bare buckled-dimer Ge(100)-p(2×2) vs a-SiO$_{2}$ (4.1 OH/nm²), initial uptake of BCl3 with no inhibitor, gas-phase precursor at a pressure of 10 Pa / transition-state theory on r2SCAN+rVV10 (no better than guessing on published processes) (remark: this method missed its lab check on sticking probabilities; first steps on ideal surfaces, not a film's selectivity; one patch of a glass that a learned potential made; the limits are for a further step that takes 1 s or no time; the slab has a lower form; this approach missed its lab check on selectivity; uptake on bare Ge may be too low) / lower bound for the base-10 logarithm of the ratio of uptake rates on clean, unterminated Ge versus SiO$_{2}$ at 400 °C: -4.8 / lower bound for the base-10 logarithm of the ratio of uptake rates on clean, unterminated Ge versus SiO$_{2}$ at 500 °C: -5.8 / lower bound for the base-10 logarithm of the ratio of uptake rates on clean, unterminated Ge versus SiO$_{2}$ at 600 °C: -6.5 / high end of the range of log10(rate of uptake on adsorbate-free Ge / rate on SiO$_{2}$) at 400 °C: 0.5 / high end of the range of log10(rate of uptake on adsorbate-free Ge / rate on SiO$_{2}$) at 500 °C: 0.9 / high end of the range of log10(rate of uptake on adsorbate-free Ge / rate on SiO$_{2}$) at 600 °C: 1.2